crystal  space group  case  theory  result
cubic lithium oxide (Li2O)  Fm-3m  -1.6% biaxial strain parallel to (111)  DFT-PBEsol  energy relative to the unstrained cell 2.970 meV/atom; mean in-plane stress, positive in tension -3.179 GPa
rhombohedral Zn2GeHfO6  R3  -0.8% biaxial strain parallel to (0001)  DFT-PBEsol  energy relative to the unstrained cell 1.931 meV/atom; mean in-plane stress, positive in tension -3.249 GPa
rhombohedral bismuth telluride (Bi2Te3)  R-3m  (0001) biaxial strain, ε_∥ = +2%, ε_⊥ = 0  PBE+D3(BJ)  energy relative to the unstrained cell 6.972 meV/atom; mean in-plane stress, positive in tension 1.721 GPa
tetragonal Sr2ScTaO6  P4/mmm  under +1.8% shear between [110] and [001]  PET-OMat-S+D3(BJ) (machine-learned potential)  energy relative to the unstrained cell 0.941 meV/atom; shear stress 1.247 GPa
tetragonal ordered AlP0.2As0.8  I-4  -1.5% biaxial strain parallel to (001)  DFT-PBE  energy relative to the unstrained cell 3.748 meV/atom; mean in-plane stress, positive in tension -1.768 GPa
orthorhombic ordered Si1.5Ge0.5C  Pmm2  (010) biaxial strain, ε_∥ = +1.6%, ε_⊥ = 0  PET-OMat-S (machine-learned potential)  energy relative to the unstrained cell 5.929 meV/atom; mean in-plane stress, positive in tension 4.579 GPa
rhombohedral ordered Al0.2Sc0.8N  R-3m  (0001) biaxial strain, ε_∥ = +2%, ε_⊥ = 0  DFT-PBE  energy relative to the unstrained cell 13.71 meV/atom; mean in-plane stress, positive in tension 9.678 GPa
monoclinic ordered Sn0.25Ge0.75Se  C2/m  (001) biaxial strain, ε_∥ = +1%, ε_⊥ = 0  DFT-PBEsol  energy relative to the unstrained cell 2.083 meV/atom; mean in-plane stress, positive in tension 1.551 GPa